First-principles data

r2SCAN predicts that the (11-21) facet of TiCrGe in P-62m, No. 189 has a surface energy σ of 1.8 J m⁻².